Computed values

crystal  space group  method  bulk elastic modulus [GPa]
SrHgSn  P63mc  r2SCAN+rVV10  44